HSE06 predicts that substitutional chlorine on the sulfur site (Cl_S) (next to 2 Cd and 2 Mg) in Cd3MgS4 (#115) (substituted fraction x = 1/16) (remark: doubtful: it includes the strain energy of another functional's geometry) has a ΔE_sub of 1.00 eV. r²SCAN predicts that CaRh2Ge2 (P4/nmm) has a near-Fermi-level density of states (DOS, window half-width ≈ 0.4 eV) of 0.446 states/eV per atom. r²SCAN gives the IrK2Br6 (001) surface (#12) (thickness t = 11.9 Å) a surface energy γ of 0.09 J m-2. r²SCAN predicts that the AlPt4Sc2Si (010) surface (#38) (thickness t = 3.5 Å) has a work function of 3.54 eV. rVV10 gives Sb2Te5 (C2/m) a polycrystalline shear modulus in the Voigt-Reuss-Hill approximation of 8.08 GPa, a polycrystalline Young's modulus (Hill) of 20.78 GPa and a Poisson's ratio (Hill) of 0.286. BEEF-vdW predicts that Na substituting for In in PdIn (Pm-3m) (1 in 16) has a near-Fermi-level density of states (DOS, window half-width ≈ 0.4 eV) of 0.383 states/eV per atom. HSE06 predicts that the CuAgLaGe2 (100) surface (#119) (thickness t = 8.5 Å) has a work function of 3.55 eV. r²SCAN+D3(BJ)+SOC gives substitutional germanium on the phosphorus site (Ge_P) (site 3 of 3) in Al2In3P3Sb2 (#8) (substituted fraction x = 1/9) (remark: doubtful: it includes the strain energy of another functional's geometry) a ΔE_sub of 1.52 eV.